formula & system & theory & remark & Bader charge on the kicked Si atom before the kick [e] & pre-recoil average Bader net charge of the silicon atoms bonded to it [e] \\
\hline
(111)-oriented Si slab with one Si-H bond per top atom, to which 2.6 HF per nm² is then added & recoil ejection of SiF3 from the surface, 1.15 nm² cell, 0 K, initial velocity along the outward normal given to the whole SiF3 unit, which is anchored by 1 Si-Si bond and whose Si sits 0.65 Å below the top atom & DFT-r2SCAN & Bader's method divides the host's own bonds unreliably & 2.08 & 0.86 \\
hydrogen-terminated Si0.5Ge0.5 (100)-(2×1) with singly capped dimer atoms, modified by adding 0.8 × 10¹⁴ cm⁻² of HF & recoil ejection of SiHF from the surface, surface-normal impulse toward the vacuum on all of SiHF, linked to the slab by 2 Si–Si bonds, its Si located 1.47 Å below the uppermost atom, 1.22 nm² cell at 0 K & DFT-r2SCAN & Bader's method divides the host's own bonds unreliably & 1.46 & 0.11 \\